With r²SCAN, we obtain for a P_N center in beta-Si3N4 (charge +2, C3 symmetry, atom: the defect's P, with 1 N and 3 Si as neighbours) an on-site force constant along the stiffest axis (all other atoms fixed) of 29.3 eV/Å², an intermediate principal value of the onsite force-constant tensor Φ_ii (all other atoms clamped) of 29.3 eV/Å² and an on-site IFC (softest axis, other atoms fixed) of 17.2 eV/Å².
With ωB97M-V//ωB97X-D3(BJ), we obtain for the gas-phase dissociation GeF4(NMe3)⁻ → GeF3(NMe3) + F⁻ (remark: not checked against measurements) a dissociation energy D_0 of 2.65 eV.
Calculations on Pd adatom on freestanding h-BN monolayer with a B vacancy, biaxially stretched by 6% with rev-vdW-DF2 on r²SCAN+rVV10 geometries (remark: the same calculation in r2SCAN+rVV10 missed its lab check) yield an adsorption energy at the most stable site, relative to the isolated atom (positive = bound) of 6.17 eV, a ΔE_TS for atom permeation, referenced to the gas-phase atom of -5.57 eV, a ΔE at the most stable site, relative to an adatom on the defect-free sheet of -4.75 eV and a ΔE_TS for passing through the sheet (ref. adatom on pristine sheet) of -4.15 eV.
With DFT-LDA, we obtain for an anatase TiO2 supercell of 8 formula units with 1 Ba and 2 Ta substituting for Ti (lowest-energy configuration found, relaxed to zero stress, space group P2, parent anatase axes with a ≤ b, single domain at 0 K and constant strain) (remark: the same calculation in r2SCAN+rVV10 missed its lab check) a directionally averaged static relative permittivity ε_r of 30.8, a static κ along the a axis of 35.5, a zero-frequency dielectric constant for E ∥ b of 35.5 and a static dielectric tensor component ε_cc of 21.5.